First-principles data

r2SCAN run on (001)-oriented orthorhombic Ni₂Pd₄Sc surface [Pmma] finished: γ_surf = 1.50 J/m²
r2SCAN run on wadsleyite (magnesium orthosilicate) [Imma], (120)-oriented surface finished: γ_surf = 1.66 J/m²
r2SCAN run on (041)-oriented monoclinic Fe₆La₄O₁₅ surface [Cm] finished: γ_surf = 1.07 J/m²
r²SCAN+rVV10 run on (0001)-oriented rhombohedral antimony arsenide surface [R-3m] finished: γ_surf = 0.28 J/m²
r2SCAN run on (100)-oriented cubic bismuth phosphate surface [P2₁3] finished: γ_surf = 0.55 J/m²
r2SCAN run on (201)-oriented α-tellurium dioxide surface finished: γ_surf = 0.47 J/m²
r2SCAN run on (01-12)-oriented trigonal CrGa₃N₃V₅ surface [P3m1] finished: γ_surf = 1.65 J/m²
r²SCAN+U run on (10-1)-oriented monoclinic Fe₂O₄Sr surface [P2₁] (remark: may be polar) finished: γ_surf = 1.21 J/m²
r2SCAN run on (10-17)-oriented rhombohedral O₁₂Ru₂Sr₄W surface [R-3] finished: γ_surf = 0.98 J/m²
r2SCAN run on (110)-oriented orthorhombic H₁₈Li₄Mn₃W₂ surface [Imm2], no spin finished: γ_surf = 0.53 J/m²
r²SCAN+rVV10 run on HgBeTe2 [Pna21], (110) surface finished: γ_surf = 0.34 J/m²
r2SCAN run on (104)-oriented tetragonal BaCa₂F₄HMnP surface [P4/nmm] finished: γ_surf = 0.53 J/m²
r²SCAN+rVV10 run on (010)-oriented monoclinic Cu₂GeS₆Sb₂ surface [Cm] finished: γ_surf = 0.41 J/m²
r2SCAN run on (10-11)-oriented rhombohedral Al₂C₃N₆ surface [R-3c] finished: γ_surf = 0.67 J/m²
r2SCAN run on CaBe(CO3)2 [Pc], (110) surface finished: γ_surf = 0.57 J/m²
r2SCAN run on (100)-oriented cubic AsPdSc surface [F-43m] (remark: may be polar) finished: γ_surf = 1.37 J/m²